We ran r2SCAN meta-GGA on LaNiCu (C2/m) and found that its states at the Fermi level per eV per atom of its element (La 5d) is 0.90, its states at the Fermi level per eV per atom of its element (La 4f) is 0.098, its states at the Fermi level per eV per atom of its element (Ni 3d) is 0.54 and its states at the Fermi level per eV per atom of its element (Cu 3d) is 0.12.
We ran r2SCAN meta-GGA on CuFeS4 (P2/m) and found that its interband ε2 (0.5 eV) is 18, its interband ε2 (0.75 eV) is 18, its interband ε2 (1 eV) is 11, its interband ε2 (1.25 eV) is 8.6, its interband ε2 (1.5 eV) is 8.3 and its interband ε2 (2 eV) is 9.2.
We ran r2SCAN meta-GGA on ordered CaGa0.25Al0.75 (Pmm2) and found that its width of hyperbolic range is 0.54 eV and its mean interband ε2 from 800 to 2500 nm is 20.
We ran r²SCAN+rVV10 on BaLa2In2Se7 (Pbam) and found that its bulk modulus is 53 GPa.
We ran r2SCAN meta-GGA on RuPt (P4/nmm) and found that its interband ε2 (0.5 eV) is 147, its interband ε2 (0.75 eV) is 135, its interband ε2 (1 eV) is 104, its interband ε2 (1.25 eV) is 68, its interband ε2 (1.5 eV) is 60 and its interband ε2 (2 eV) is 34.
We ran r2SCAN meta-GGA on Ba3Rh2IrO9 (R-3m) and found that its electrons per atom (filled shells, O 2p) is 5.0 and its band centre from the Fermi level (filled shells, O 2p) is -3.71 eV.
When Na2ZrSnS4 (P2/m) is calculated with r2SCAN meta-GGA, the volume is 22 Å³/atom.
We ran r²SCAN+rVV10 on potassium tetrabromozincate (K2ZnBr4) (P21) and found that its bulk over shear modulus is 2.30, its longitudinal sound speed is 2.57 km/s, its transverse sound speed is 1.35 km/s, its mean sound speed is 1.51 km/s, its Debye temperature is 141 K and its minimum lattice thermal conductivity is 0.29 W/(m K).
When TlSO3Cl (R-3m) is calculated with r2SCAN meta-GGA, the mean Bader basin volume (Tl) is 29.6 Å³, the mean Bader basin volume (S) is 5.0 Å³, the mean Bader basin volume (Cl) is 25.4 Å³ and the mean Bader basin volume (O) is 17.4 Å³.
We ran r²SCAN+rVV10 on Ba2In2SnBi4 (C2/m) and found that its unscreened plasma energy of free electrons is 3.55 eV, its least unscreened plasma energy over polarisations is 1.98 eV, its lowest plasmon is 10.79 eV, its sunlight absorbed by an opaque piece is 45 %, its daylight through a 10 nm film is 19 % and its width of hyperbolic range is 0.09 eV.
When YbFe6Ga6 (Immm) is calculated with r2SCAN meta-GGA, the sizes of spin moments (with spin-orbit coupling, Yb) is 0.29 μB, the sizes of spin moments (with spin-orbit coupling, Fe) is 2.34 μB and the net spin moment (with spin-orbit coupling) is 12.30 μB per formula unit.
We ran r2SCAN meta-GGA on the 193Ir Mössbauer spectrum of La3Ni2IrZn3 (P-62m) and found that its isomer shift against Ir metal (Ir) is 1.12 mm/s.
We ran HSE06 hybrid DFT on Ce2Pt3ZnSi4 (P-4m2) and found that its calculated band gap is 0.0 eV.
When Y4Bi3Te (I4/mmm) is calculated with r²SCAN+rVV10, the unscreened plasma energy of free electrons is 3.36 eV, the least unscreened plasma energy over polarisations is 3.25 eV, the lowest plasmon is 0.87 eV, the width of clear window above plasmon is 0.00 eV, the sunlight absorbed by an opaque piece is 61 % and the daylight through a 10 nm film is 36 %.
When NbCrGaC (P-3m1) is calculated with r2SCAN meta-GGA, the mean Bader charge (Nb) is 1.24 e, the mean Bader charge (Cr) is 1.07 e, the mean Bader charge (Ga) is -0.58 e and the mean Bader charge (C) is -1.73 e.
When PaHTeS (R3m) is calculated with r²SCAN shifted to the HSE06 gap + spin-orbit coupling, the calculated onset above band gap is 0.36 eV, the onset of direct absorption at 10 per μm is 1.96 eV, the direct absorption at 589 nm is 26 per μm and the efficiency of an ideal solar cell 0.5 μm thick by direct absorption is 20.5 %.